{"compound": "NbTiPb2O6", "space_group": "P4/mmm, tetragonal", "method": "r2SCAN meta-GGA", "density of states within about 0.4 eV of the Fermi level [states/eV per atom]": 0.261}
{"compound": "AlFe2Ge", "space_group": "P4/mmm, tetragonal", "method": "HISS", "density of states within about 0.4 eV of the Fermi level [states/eV per atom]": 0.237, "spin polarisation near the Fermi level [%]": -33.08, "largest spin moment on one atom [μB]": 0.675}
{"compound": "Zn2RhTa", "space_group": "P4mm, tetragonal", "system": "neutral tantalum-site vacancy, simulation box of 32 atoms", "method": "MS1", "density of states within about 0.4 eV of the Fermi level [states/eV per atom]": 0.468}
{"compound": "Sn2Si2CGe3", "space_group": "Cmm2, orthorhombic", "method": "DFT (PBEsol)", "density of states within about 0.4 eV of the Fermi level [states/eV per atom]": 0.061}
{"compound": "TaHfTiSe6", "space_group": "P3m1, trigonal", "system": "neutral selenium-site vacancy (site 3 of 6), simulation box of 36 atoms", "method": "rVV10", "density of states within about 0.4 eV of the Fermi level [states/eV per atom]": 0.541}
{"compound": "Ni6PdPt", "space_group": "P4/mmm, tetragonal", "method": "r2SCAN+rVV10", "density of states within about 0.4 eV of the Fermi level [states/eV per atom]": 1.148, "spin polarisation near the Fermi level [%]": -73.99, "largest spin moment on one atom [μB]": 0.905}
{"compound": "Al3NiPt2Zr2Hf", "space_group": "Amm2, orthorhombic", "method": "HSEsol", "density of states within about 0.4 eV of the Fermi level [states/eV per atom]": 0.252}
{"compound": "Ti5Ge3", "space_group": "P63/mcm", "method": "TM", "density of states within about 0.4 eV of the Fermi level [states/eV per atom]": 0.727}
{"compound": "AuRh2Mg8", "space_group": "P-1, triclinic", "system": "neutral hydrogen interstitial, simulation box of 33 atoms", "method": "BEEF-vdW", "density of states within about 0.4 eV of the Fermi level [states/eV per atom]": 0.345}
{"compound": "GeSi8C3", "space_group": "Pmm2", "system": "neutral Si vacancy (site 1 of 5), 24-atom cell", "method": "r2SCAN meta-GGA", "density of states within about 0.4 eV of the Fermi level [states/eV per atom]": 0.181}
{"compound": "PtTaSe3Te", "space_group": "Cm, monoclinic", "system": "niobium on the tantalum site, 16.7% Nb-doped", "method": "r2SCAN+rVV10", "density of states within about 0.4 eV of the Fermi level [states/eV per atom]": 0.468}
{"compound": "Al4NiIr2Ru", "space_group": "P4mm, tetragonal", "method": "TPSS", "density of states within about 0.4 eV of the Fermi level [states/eV per atom]": 0.261}